Computed values

At the r2SCAN ΔSCF level, an In atom (with a share of the trapped electrons; neighbours O at 2.12, 2.18, 2.19 and 2.27 Å; nearest metal Ga at 2.69 Å; 5.23 Å from the defect) at interstitial H (charge -1; as a hydroxyl; nearest metals Ga at 2.4 Å, Zn at 2.7 Å, In at 2.7 Å, Ga at 2.9 Å and Ga at 3.0 Å) in amorphous form of InGaZnO4 (remark: not checked against measurements; a learned potential made the glass; metals trap two of the electrons, and in HSE06 such forms are almost never as stable as charge +1; includes a lasting rearrangement of the glass; without the cell's charged background, about 0.2 eV higher per unit of positive charge) shows a core-electron binding energy shift ΔCEBE of In 3d from the In mean in the defect-free film of -0.48 eV. At the HSE06 ΔSCF on r2SCAN geometries level, an In atom (neighbours O at 2.13, 2.19, 2.20, 2.24 and 2.26 Å; H at 1.89 Å; nearest metal Ga at 3.23 Å; 1.89 Å from the defect) at an O vacancy holding two H (charge +2; as one H on metal and a hydroxyl; the missing O was bonded to 2 In, 1 Ga and 1 Zn; nearest metals In at 2.1 Å, Zn at 2.2 Å, In at 2.2 Å, Ga at 2.4 Å and Ga at 3.7 Å) in amorphous phase of In-Ga-Zn-O with 10:1:1 cation stoichiometry (remark: not checked against measurements; a learned potential made the glass; without the cell's charged background, about 0.2 eV higher per unit of positive charge) shows a core-electron binding energy shift ΔCEBE of In 3d from the In mean in the defect-free film of 0.21 eV. At the LAK ΔSCF on r2SCAN geometries level, an In atom (neighbours O at 2.05, 2.06, 2.10, 2.26 and 2.27 Å; nearest metal Ga at 3.20 Å) in amorphous phase of In-Ga-Zn-O with 2:1:1 cation stoichiometry (pristine, quenched model 1) (remark: not checked against measurements; a learned potential made the glass) shows a core-electron binding energy shift ΔCEBE of In 3d from the In mean in the defect-free film of 0.13 eV. According to r2SCAN ΔSCF, an In atom (with a share of the trapped electrons; neighbours O at 2.09, 2.19, 2.29 and 2.38 Å; nearest metal In at 2.87 Å; 1.55 Å from the defect) at an O vacancy (charge 0; the missing O was bonded to 2 In and 1 Ga; nearest metals In at 1.6 Å, In at 1.8 Å, Ga at 2.2 Å, Ga at 3.6 Å and Ga at 3.7 Å) in a-In-Ga-O (cation ratio In:Ga = 1:1) (remark: not checked against measurements; a learned potential made the glass) has a core-electron binding energy shift ΔCEBE of In 3d from the In mean in the defect-free film of -0.56 eV. According to HSE06 ΔSCF on r2SCAN geometries, an In atom (with a share of the trapped electrons; neighbours O at 2.15, 2.16 and 2.24 Å; nearest metal In at 2.87 Å; 3.95 Å from the defect) at interstitial H (charge -1; as a hydroxyl; nearest metals Zn at 2.5 Å, Zn at 2.6 Å, Ga at 2.9 Å, In at 3.4 Å and Ga at 3.5 Å) in amorphous phase of In-Ga-Zn-O with 1:1:2 cation stoichiometry (remark: not checked against measurements; a learned potential made the glass; metals trap two of the electrons, and in HSE06 such forms are almost never as stable as charge +1; without the cell's charged background, about 0.2 eV higher per unit of positive charge) has a core-electron binding energy shift ΔCEBE of In 3d from the In mean in the defect-free film of -0.34 eV. According to HSE06 ΔSCF on r2SCAN geometries, a substitutional As impurity at the In site (As_{In}) in InP (charge 0, atom: In with 4 P at 2.55 to 2.57 Å, 4.2 Å from the defect) (remark: such values missed their lab check, which had only other elements; one k-point can split like atoms by about 0.3 eV) has an In 3d core-level shift relative to the perfect crystal of 0.02 eV. According to r2SCAN ΔSCF, an In atom (neighbours O at 2.07, 2.10, 2.11, 2.19 and 2.23 Å; nearest metal In at 3.22 Å; 2.44 Å from the defect) at interstitial H (charge +1; as a hydroxyl; nearest metals In at 2.4 Å, Ga at 2.6 Å, In at 2.7 Å, In at 2.9 Å and Ga at 3.2 Å) in amorphous In-Ga oxide (In:Ga = 3:1) (remark: not checked against measurements; a learned potential made the glass; without the cell's charged background, about 0.2 eV higher per unit of positive charge) has a core-electron binding energy shift ΔCEBE of In 3d from the In mean in the defect-free film of 0.68 eV. According to HSE06 ΔSCF on r2SCAN geometries, an In atom (neighbours O at 2.07, 2.08, 2.11, 2.22, 2.34 and 2.62 Å; nearest metal In at 3.24 Å) in amorphous phase of In-Ga-Zn-O with 2:2:1 cation stoichiometry (pristine, quenched model 4) (remark: not checked against measurements; a learned potential made the glass) has a core-electron binding energy shift ΔCEBE of In 3d from the In mean in the defect-free film of 0.15 eV. At the LAK ΔSCF on r2SCAN geometries level, an In atom (with a share of the trapped electrons; neighbours O at 2.05, 2.08, 2.27, 2.33 and 2.59 Å; nearest metal In at 2.82 Å; 3.59 Å from the defect) at interstitial H (charge -1; as a hydroxyl; nearest metals Zn at 2.2 Å, In at 2.5 Å, In at 2.7 Å, Ga at 3.3 Å and Ga at 3.3 Å) in amorphous In-Ga-Zn oxide (In:Ga:Zn = 3:1:2) (remark: not checked against measurements; a learned potential made the glass; the structure isn't a minimum in HSE06; it may ionize in a larger cell; metals trap two of the electrons, and in HSE06 such forms are almost never as stable as charge +1; includes a lasting rearrangement of the glass; without the cell's charged background, about 0.2 eV higher per unit of positive charge) shows a core-electron binding energy shift ΔCEBE of In 3d from the In mean in the defect-free film of -0.20 eV. According to r2SCAN ΔSCF, an In atom (with a share of the trapped electrons; neighbours O at 2.11, 2.18, 2.21 and 2.38 Å; nearest metal Ga at 2.76 Å; 3.03 Å from the defect) at interstitial H (charge -1; as a hydroxyl; nearest metals Zn at 2.7 Å, Ga at 2.7 Å, Zn at 2.7 Å, In at 2.8 Å and In at 3.0 Å) in amorphous phase of In-Ga-Zn-O with 4:2:3 cation stoichiometry (remark: not checked against measurements; a learned potential made the glass; metals trap two of the electrons, and in HSE06 such forms are almost never as stable as charge +1; includes a lasting rearrangement of the glass; without the cell's charged background, about 0.2 eV higher per unit of positive charge) has a core-electron binding energy shift ΔCEBE of In 3d from the In mean in the defect-free film of -0.11 eV. According to HSE06 ΔSCF on r2SCAN geometries, an In atom (neighbours O at 2.09, 2.14, 2.19, 2.19 and 2.64 Å; H at 1.85 Å; nearest metal In at 3.12 Å; 1.85 Å from the defect) at an O vacancy holding one H (charge +1; as H on metal; the missing O was bonded to 3 In; nearest metals In at 1.6 Å, In at 2.2 Å, In at 2.4 Å, In at 3.1 Å and In at 3.8 Å) in amorphous form of In2O3 (remark: not checked against measurements; a learned potential made the glass; includes a lasting rearrangement of the glass; without the cell's charged background, about 0.2 eV higher per unit of positive charge) has a core-electron binding energy shift ΔCEBE of In 3d from the In mean in the defect-free film of 0.24 eV. According to LAK ΔSCF on r2SCAN geometries, an In atom (with a share of the trapped electrons; neighbours O at 2.15, 2.18, 2.21, 2.22 and 2.25 Å; nearest metal In at 2.89 Å; 2.55 Å from the defect) at interstitial H (charge -1; as a hydroxyl; nearest metals Zn at 2.3 Å, Zn at 2.5 Å, In at 2.5 Å, In at 2.8 Å and Ga at 3.0 Å) in amorphous phase of In-Ga-Zn-O with 3:1:1 cation stoichiometry (remark: not checked against measurements; a learned potential made the glass; metals trap two of the electrons, and in HSE06 such forms are almost never as stable as charge +1; includes a lasting rearrangement of the glass; without the cell's charged background, about 0.2 eV higher per unit of positive charge) has a core-electron binding energy shift ΔCEBE of In 3d from the In mean in the defect-free film of -0.08 eV. At the LAK ΔSCF on r2SCAN geometries level, an In atom (neighbours O at 2.06, 2.09, 2.11, 2.13 and 2.21 Å; nearest metal Ga at 3.13 Å; 2.48 Å from the defect) at an O vacancy (charge +2; the missing O was bonded to 3 In and 1 Ga; nearest metals Ga at 2.1 Å, In at 2.5 Å, In at 2.5 Å, In at 2.6 Å and Zn at 2.8 Å) in amorphous In-Ga-Zn oxide (In:Ga:Zn = 4:1:1) (remark: not checked against measurements; a learned potential made the glass; without the cell's charged background, about 0.2 eV higher per unit of positive charge) shows a core-electron binding energy shift ΔCEBE of In 3d from the In mean in the defect-free film of 0.28 eV. According to LAK ΔSCF on r2SCAN geometries, an In atom (with a share of the trapped electrons; neighbours O at 2.14, 2.23, 2.23, 2.26 and 2.48 Å; nearest metal Zn at 3.07 Å; 3.73 Å from the defect) at interstitial H (charge -1; as a hydroxyl; nearest metals Zn at 2.6 Å, In at 2.7 Å, In at 2.8 Å, Zn at 2.9 Å and In at 3.1 Å) in a-In-Zn-O (cation ratio In:Zn = 2:1) (remark: not checked against measurements; a learned potential made the glass; it may ionize in a larger cell; metals trap two of the electrons, and in HSE06 such forms are almost never as stable as charge +1; without the cell's charged background, about 0.2 eV higher per unit of positive charge) has a core-electron binding energy shift ΔCEBE of In 3d from the In mean in the defect-free film of -0.30 eV. According to r2SCAN ΔSCF, an In atom (with a share of the trapped electrons; neighbours O at 2.20, 2.22, 2.23 and 2.25 Å; nearest metal In at 2.91 Å; 1.82 Å from the defect) at an O vacancy holding one H (charge -1; as H on metal; the missing O was bonded to 2 In, 1 Ga and 1 Zn; nearest metals In at 1.8 Å, In at 1.9 Å, In at 2.7 Å, In at 3.3 Å and Ga at 3.6 Å) in amorphous phase of In-Ga-Zn-O with 5:1:3 cation stoichiometry (remark: not checked against measurements; a learned potential made the glass; it may ionize in a larger cell; metals trap two of the electrons, and in HSE06 such forms are almost never as stable as charge +1; without the cell's charged background, about 0.2 eV higher per unit of positive charge) has a core-electron binding energy shift ΔCEBE of In 3d from the In mean in the defect-free film of -0.28 eV. At the HSE06 ΔSCF on r2SCAN geometries level, an In atom (neighbours O at 2.05, 2.11, 2.16 and 2.19 Å; H at 1.87 Å; nearest metal Zn at 3.07 Å; 1.87 Å from the defect) at an O vacancy holding two H (charge 0; as two H on metals; the missing O was bonded to 3 In and 1 Ga; nearest metals Ga at 1.9 Å, In at 2.3 Å, In at 2.6 Å, In at 2.6 Å and Ga at 3.3 Å) in amorphous phase of In-Ga-Zn-O with 2:1:2 cation stoichiometry (remark: not checked against measurements; a learned potential made the glass) shows a core-electron binding energy shift ΔCEBE of In 3d from the In mean in the defect-free film of -0.12 eV. At the r2SCAN ΔSCF level, an In atom (neighbours O at 2.11, 2.20, 2.22, 2.22 and 2.32 Å; H at 1.94 Å; nearest metal Ga at 3.06 Å; 1.94 Å from the defect) at an O vacancy holding one H (charge +1; as H on metal; the missing O was bonded to 3 In and 1 Ga; nearest metals In at 2.1 Å, Ga at 2.1 Å, In at 2.4 Å, In at 2.6 Å and In at 3.3 Å) in amorphous In-Ga oxide (In:Ga = 2:1) (remark: not checked against measurements; a learned potential made the glass; without the cell's charged background, about 0.2 eV higher per unit of positive charge) shows a core-electron binding energy shift ΔCEBE of In 3d from the In mean in the defect-free film of 0.44 eV. At the r2SCAN ΔSCF on HSE06 geometries level, an In atom (bonded to 6 O at 2.01 to 2.45 Å; 0.7 Å into the amorphous SiO2 from the interface) in a stack of amorphous SiO2 on amorphous InGaZnO4 (remark: atoms' shifts narrowly missed their lab check; one small model of the interface; includes this model's interface dipole) shows an indium 3d binding energy minus its average over the interior of the amorphous InGaZnO4 layer of 1.04 eV. According to r2SCAN ΔSCF, an In atom (with a share of the trapped electrons; neighbours O at 2.27, 2.31, 2.38 and 2.49 Å; nearest metal Ga at 2.88 Å; 3.28 Å from the defect) at an O vacancy holding one H (charge -1; as H on metal; the missing O was bonded to 3 Ga and 1 Zn; nearest metals Ga at 2.0 Å, Ga at 2.2 Å, Ga at 2.4 Å, Zn at 2.4 Å and Ga at 3.0 Å) in amorphous In-Ga-Zn oxide (In:Ga:Zn = 1:3:2) (remark: not checked against measurements; a learned potential made the glass; it may ionize in a larger cell; metals trap two of the electrons, and in HSE06 such forms are almost never as stable as charge +1; includes a lasting rearrangement of the glass; without the cell's charged background, about 0.2 eV higher per unit of positive charge) has a core-electron binding energy shift ΔCEBE of In 3d from the In mean in the defect-free film of -0.77 eV. At the LAK ΔSCF on r2SCAN geometries level, an In atom (with a share of the trapped electrons; neighbours O at 2.10, 2.21, 2.26 and 2.60 Å; nearest metal In at 2.86 Å; 4.55 Å from the defect) at interstitial H (charge -1; as a hydroxyl; nearest metals Zn at 2.4 Å, Zn at 2.5 Å, In at 2.6 Å, In at 2.6 Å and In at 3.1 Å) in amorphous phase of In-Ga-Zn-O with 5:1:6 cation stoichiometry (remark: not checked against measurements; a learned potential made the glass; it may ionize in a larger cell; metals trap two of the electrons, and in HSE06 such forms are almost never as stable as charge +1; includes a lasting rearrangement of the glass; without the cell's charged background, about 0.2 eV higher per unit of positive charge) shows a core-electron binding energy shift ΔCEBE of In 3d from the In mean in the defect-free film of -0.19 eV.